{"compound": "SiGe (F-43m) at a substitutional Zn doping level of 7.3×10²⁰ cm⁻³ (Si-site dopant fraction x = 3.12%)", "system": "ordered alloy, periodic array of neutral dopants, at the undoped r2SCAN lattice, no spin-orbit coupling", "method": "TASK on r2SCAN geometries", "remark": "not checked against measurements; the band is ill-defined at some k-points", "spectral weight of the band crossing EF after unfolding [%]": 64, "fraction of the band's weight on zinc at the Fermi surface [%]": 9.0, "projected weight of the undoped band on the atom to be replaced, at the Fermi surface [%]": 1.2}
{"compound": "HfS2 (P-3m1) with Ta on 11.1% of the Hf sites (1.7×10²¹ cm⁻³)", "system": "bulk layered crystal, periodic array of neutral dopants, at the undoped r2SCAN+rVV10 lattice, no spin-orbit coupling", "method": "LAK on r2SCAN+rVV10 geometries", "remark": "not checked against measurements", "spectral weight of the band crossing EF after unfolding [%]": 76, "fraction of the band's weight on tantalum at the Fermi surface [%]": 34, "projected weight of the undoped band on the atom to be replaced, at the Fermi surface [%]": 8.4}